According to a collision-limit estimate on r2SCAN-D4//PBE0-D3(BJ), the gas-phase reaction GeH2(OMe2) → GeH2 + Me2O (remark: not checked against measurements) has a log10 of an upper bound on the high-pressure rate constant in s⁻¹ (200 °C) of 8.4, a log10 of an upper bound on the high-pressure rate constant in s⁻¹ (300 °C) of 9.9 and a log10 of an upper bound on the high-pressure rate constant in s⁻¹ (400 °C) of 10.8.